Simulation summary

NdFe3B4O12 in C2 by PBE+U => lattice constant a 7.591 angstrom, lattice parameter b 9.690 angstrom, unit cell dimension c 6.152 angstrom, lattice parameter β (conventional cell) 112.5 degrees
RuSi in F-43m by revPBE (remark: doubtful: the cell is unstable against strain in DFT) => bulk modulus B0 126 GPa